1. K2PdF4 in P4/mmm, O_F, substitution level 1/16: DFT (PBEsol) calculated HOMO-LUMO gap 0.217 eV
2. wolframite-type ScTaO4(110) slab, 11.0 Å thick layer: MS2 CBM depth below vacuum 2.99 eV
3. CrIr(110) slab in P4/mmm, 13.1 Å thick layer: DFT (PBEsol) (remark: doubtful) vacuum work function 5.01 eV
4. Mg3HfAu4 in P4/mmm, Ag_Mg (site 1 of 2), substitution level 1/12: r²SCAN+rVV10 ΔE_sub 1.04 eV
5. YPt3As in I4mm, Ag_Pt (8-fold site), substitution level 1/15: DFT (r2SCAN) density of states N(E) averaged over approximately E_F ± 0.4 eV 0.439 states/eV per atom
6. MnGeSe4 in P2/m: hybrid DFT (HSE06) (remark: doubtful: it includes the strain energy of another functional's geometry) E_form -0.31 eV/atom
7. HgZnSSe in Pm, neutral Se_S (next to 1 Hg and 3 Zn), 32-atom supercell, referenced to the pure elements: hybrid DFT (HSE06) ΔE_f 0.00 eV
8. YScIn2N4 in C2/m, Hf_Sc, substitution level 1/4: r²SCAN+rVV10+SOC (remark: doubtful: it includes the strain energy of another functional's geometry) ΔE_sub 0.50 eV